Formula, Symmetry, System, Functional, Remark, Result, experimental value
Ba2SrMgTe2S3, P2_1/m, -, r²SCAN+rVV10, -, bulk modulus 32 GPa, -
LiSn2As2, R-3m, -, DFT-r2SCAN, -, phonon-limited resistivity at 300 K 83.2 μΩ cm, -
HgTe, F-43m, temperature: 300, Boltzmann equation in the hybrid HSE06, without scattering by electrons, mean lattice thermal conductivity at 300 K by the Boltzmann equation in HSE06 2.45 W/(m K); lattice thermal conductivity in its worst direction at 300 K by the Boltzmann equation in HSE06 2.45 W/(m K); ratio of the best direction's lattice thermal conductivity to the worst's at 300 K by the Boltzmann equation in HSE06 1.00, "thermal conductivity 0.02 W/(cm K), or 2 W/(m K)"
InNbCl3, R-3, -, r²SCAN+rVV10, -, density 4.12 g/cm³; energy above competing phases 51 meV/atom; cohesive energy 3.97 eV/atom, -
Ho3Ni2TaO9, P21/c, -, r²SCAN+U, -, formation energy -3.13 eV/atom, -
ScZrNbMoC4, P3m1, -, DFT-r2SCAN, -, volume 11.6 Å³/atom, -
Na4Cd3V3O12Cl, P-43n, -, DFT-r2SCAN, -, volume 18.7 Å³/atom, -
Hf2O(SO4)3, R-3c, -, DFT-r2SCAN, without LO-TO splitting, highest zone-center phonon frequency 1244 cm-1, -